DFT results

Task: estimate the HSE result for Cs1 Sb1 Sn1 (P3m1).
Answer: calculated minimum direct energy gap 0.542 eV